{"formula": "antifluorite SnMg2", "sg": "Fm-3m", "xc": "DFT-PBE", "lattice constant a [angstrom]": 6.802, "experiment": "a = 6.777 Å (fluorite type (C1))"}
{"formula": "fluorite-type CoSi2", "sg": "Fm-3m", "case": "cobalt-site manganese, 1/8 substitution", "xc": "DFT-PBEsol", "lattice constant a [angstrom]": 5.325, "mean distance between the dopant and its 8 nearest neighbours [angstrom]": 2.327, "per-atom volume change ΔV/V_0 [%]": 1.067}